Calculated properties

We ran DFT (r2SCAN) on a Zn atom (bonded to 4 O; 3.12 Å from the defect) at an O vacancy (charge 0; the missing O was bonded to 2 In and 2 Zn; nearest metals In at 1.6 Å, In at 1.9 Å, Zn at 2.4 Å, Zn at 3.1 Å and Ga at 3.6 Å) in low-density amorphous InGaZnO4 (5.53 g/cm³) (remark: not checked against measurements; a learned potential made the glass; with the core hole its sign may differ) and found that its initial-state Zn 1s binding-energy shift (relative to its element's mean in the defect-free film) is 0.59 eV and its initial-state Zn 1s binding-energy shift (relative to the same atom without the defect) is 0.36 eV.